Calculated properties

At the optB88-vdW level, AgIrS2 in No. 166 shows a ΔHf of -0.46 eV atom⁻¹.
According to r2SCAN+D3(BJ)-ATM, BaSrTlTaO6 in F-43m has a ΔHf of -2.67 eV atom⁻¹.
At the DFT (r2SCAN) level, RuNi2Al3 in No. 123 shows a ΔHf of -0.73 eV atom⁻¹.
According to DFT (PBEsol), RbCdSbBr2Cl4 in No. 5 has a ΔHf of -1.21 eV atom⁻¹.
According to DFT-LDA, Cu2SnBr6 in No. 148 has a ΔHf of -0.75 eV atom⁻¹.
At the hybrid DFT (HSE06) level, Mg3GaC in Pm-3m shows a ΔHf of 0.17 eV atom⁻¹.
According to DFT (r2SCAN), Pb2SeTe in No. 164 has a ΔHf of -0.45 eV atom⁻¹.
At the DFT (r2SCAN) level, Li2HfBr6 in No. 148 shows a ΔHf of -1.81 eV atom⁻¹.
At the DFT-LDA level, HfTi2InC in No. 123 shows a ΔHf of -0.61 eV atom⁻¹.
At the DFT (PBEsol) level, TaNbMo2 in No. 123 shows a ΔHf of -0.16 eV atom⁻¹.
According to DFT (r2SCAN), Mo2CuC in P63/mmc has a ΔHf of 0.13 eV atom⁻¹.
According to DFT-LDA, strontium disulfide (SrS2) in No. 71 has a ΔHf of -1.52 eV atom⁻¹.